Co2Pt2CuAl (P4mm) by OFR2 -> volume 12.7 Å³/atom
Fe3Ge (Pm-3m), +1.6% biaxial strain parallel to (001), zero out-of-plane strain by mBEEF -> computed band gap 0.00 eV